Formula	Symmetry	System	Theory	Remark	Equilibrium activation energy for diffusion by the Hf vacancy mechanism, relative to its most stable site (Hf-rich limit) [eV]	Activation energy for N-vacancy-mediated diffusion at equilibrium under Hf-rich conditions, referenced to the most stable site [eV]	Activation energy for Hf-vacancy-mediated diffusion at equilibrium under N-rich conditions, referenced to the most stable site [eV]	Equilibrium activation energy for diffusion by the N vacancy mechanism, relative to its most stable site (N-rich limit) [eV]
hafnium nitride HfN	Fm-3m	solute Al atoms, rich limits from the elemental reference phases or the onset of spontaneous vacancy formation, neglecting secondary compound phases	r2SCAN meta-GGA	this method missed its lab check	4.94	5.95	4.05	8.61